Task: estimate the PBE0@PBE result for a 2D sheet of ordered GaTe0.25Se0.25S0.5 (under an in-plane biaxial strain of +2%) (remark: doubtful).
Answer: electron affinity 3.9 eV

Task: estimate the DFT (r2SCAN) result for PbCdSSe (P3m1) (+1% uniaxial strain along [11-20]).
Answer: theoretical band gap 0.8 eV

Task: estimate the DFT (PBE) result for NiSb (P63/mmc) (started as wurtzite).
Answer: ΔH_f 0.0 eV/atom
Measurements on NiSb (γ, P63/mmc) find a formation enthalpy of -66.2 kJ/mol, or -0.343 eV/atom.

Q: What does MACE-MPA-0 (machine-learned potential) give for MgCd2Zn3O6 (Cm) (+1.5% uniaxial strain along [001])?
A: The average volume per atom is 14 A^3/atom.

Task: estimate the PW91 result for TaW4Ru3 (Cmmm) (lattice fixed to that of TaW4Mo3).
Answer: density of electronic states g(E) within roughly 0.2 eV on either side of the Fermi level 1.284 states/eV per atom

Task: estimate the DFT (PBEsol) result for ordered Hf0.4Ti0.6N (C2/m) (biaxially strained by -2.4% in the (001) plane, cell otherwise fixed).
Answer: average nearest-neighbour interatomic distance 2.096 Å, shortest Ti–neighbor distance in the first coordination shell 2.067 Å and maximum first-shell Ti–neighbour separation r_max 2.158 Å

Q: What does DFT (PBEsol) give for HfMoN2 (P-3m1)?
A: The Fermi velocity averaged over the Fermi surface is 3.869 10⁵ m/s.

Q: What does PET-OMAD-S (machine-learned potential) give for Sn3S2Se (P-3m1) (remark: without LO-TO splitting)?
A: The maximum zone-center phonon frequency (no LO-TO splitting) is 209 cm-1.